DFT results

| Formula | Space group | measured | Theory | E_form [eV/atom] |
|---|---|---|---|---|
| chalcopyrite BeCN2 | I-42d | - | DFT-r2SCAN | -0.47 |
| cubic lutetium scandium selenide (LuSc3Se4) | Pm-3m, #221 | - | r2SCANh | -1.79 |
| tetragonal intermetallic Ta2OsIr3Zn2 | P42/nnm, #134 | - | DFT-r2SCAN | -0.52 |
| tetragonal tungsten technetium germanide (W2Tc5Ge2) | I4/mmm, #139 | - | DFT-PBEsol | -0.09 |
| orthorhombic ordered SnSe0.5S0.5 | Pmn21, #31 | - | DFT-r2SCAN | -0.47 |
| monoclinic hafnium tungsten oxide (HfW2O8) | C2/c, #15 | - | DFT-HSE06 | -2.50 |
| CuPt-ordered InAs0.5P0.5 | - | - | r2SCAN+rVV10 | -0.35 |
| orthorhombic lithium oxide (Li2O2) | Pbca, #61 | Li2O2 (P63/mmc): formation enthalpy = -633 kJ/mol (298 K) | DFT-r2SCAN | -1.46 |
| Mg4Ti3TaN8 | R-3m | - | DFT-r2SCAN | -1.52 |
| trigonal magnesium beryllium molybdenum oxide (MgBeMo3O8) | P3m1, #156 | - | DFT-HSE06 | -2.23 |
| pyr-FeF3 | - | FeF3 (trigonal, R-3c): formation enthalpy = -1042 kJ/mol | r2SCAN+U | -2.61 |
| rhombohedral zinc nickel oxide (ZnNiO2) | R-3m, #166 | - | r2SCAN+U | -1.41 |
| orthorhombic sodium indium antimonide (NaInSb4) | F222, #22 | - | r2SCAN+rVV10 | -0.18 |
| tetragonal magnesium zinc beryllium sulfide (MgZn2BeS4) | I-42m, #121 | - | r2SCAN+rVV10 | -1.19 |
| monoclinic MgSnVO3F3 | P21/c, #14 | - | DFT-r2SCAN | -2.87 |
| monoclinic lithium tin oxide (Li2SnO3) | C2/m, #12 | - | r2SCAN+rVV10 | -2.11 |